Simulation summary

Ge(110), with one H on each top Ge atom, etch step (*Ge)(*GeH)Ge(OH)2 + H2O(g) + H2O(g) → (*GeH)Ge(OH)3 + *GeH + H2O(g) (H2O breaking the Ge-Ge back bond, with a second H2O as the proton's relay; once the site has reacted with 1 H2O), 1.36 nm² cell
functional: r2SCAN+rVV10
remark: this method missed its lab check on barriers
activation barrier relative to the adsorbed reactants: 1.05 eV
transition-state energy relative to the separated reactants: 0.00 eV
Ea,rev (from adsorbed products): 0.69 eV

SiO₂ (amorphous) with 2.1 × 10¹⁴ OSiMe3/cm² and 2.1 × 10¹⁴ OH/cm², etch step (*O)3Si(OSi(CH3)3) + HF(g) + NH3(g) → (*O)2SiF(OSi(CH3)3) + *OH + NH3(g) (HF breaking the Si-O back bond, with NH3 as the proton's relay), surface Si with pre-reaction bonds to O of 1.59, 1.61, 1.65 and 1.65 Å, of which the 1.61 Å one breaks, lateral cell area 1.45 nm²
functional: RPBE//r2SCAN+rVV10
remark: r2SCAN+rVV10 missed its lab check on barriers; one patch of a glass that a learned potential made; one site of one small amorphous model
activation barrier relative to the adsorbed reactants: 1.02 eV
transition-state energy relative to the separated reactants: 0.59 eV
Ea,rev (from adsorbed products): 0.49 eV

β-Si₃N₄(0001) with F and NH coverages of 6.0 and 6.0 nm⁻², etch step (*N)2(*NH)SiF + COF2(g) → (*N)2SiF2 + *NH(COF) (COF2 breaking the Si-N back bond (to *NH)), computational cell spanning 1.50 nm² in the surface plane
functional: HSE06-D3(BJ)//r2SCAN+rVV10
remark: r2SCAN+rVV10 missed its lab check on barriers
activation barrier relative to the adsorbed reactants: 2.81 eV
transition-state energy relative to the separated reactants: 2.51 eV
back-reaction barrier: 0.76 eV
overall forward barrier (maximum energy rise between any two states in reaction order): 2.81 eV

(100) silicon with a 2×1 dimer reconstruction and every dimer atom singly Cl-terminated, etch step (*Si)2(*SiCl)CCl → the surface without it + CCl2(g) (CCl2 leaving, with its neighbour's Cl; C in place of the reacting Si atom), computational cell spanning 1.18 nm² in the surface plane
functional: RPBE//r2SCAN+rVV10
remark: r2SCAN+rVV10 missed its lab check on barriers; a spin crossing wasn't calculated; for the first to leave a perfect terrace; the products lie above the transition state; the saddle covers only part of the step
energy barrier: 4.59 eV